{"formula": "hexagonal HfSn₂", "sg": "P6₂22, #180", "xc": "linear response in r²SCAN", "dimensionless e-ph coupling constant": 0.36}
{"formula": "rhombohedral HoAu₃Ga₇", "sg": "R3̄c, #167", "xc": "r²SCAN+rVV10", "calculated density [g/cm³]": 10.53, "decomposition energy ΔEd (compound minus competing phases) [meV atom⁻¹]": -16, "DOS at the Fermi level [per eV per atom]": 0.19}
{"formula": "monoclinic Sr₂CaSn₂N₂(101) surface", "sg": "P2₁/m, #11", "xc": "r2SCAN", "E_vac − EF [eV]": 2.55}
{"formula": "2H-CuAlO2", "sg": "P63/mmc", "xc": "HSE06", "double refraction at 193 nm calculated from HSE06 hybrid-functional bands": 1.438, "real part of the complex refractive index at 193 nm from HSE06 bands": 1.57}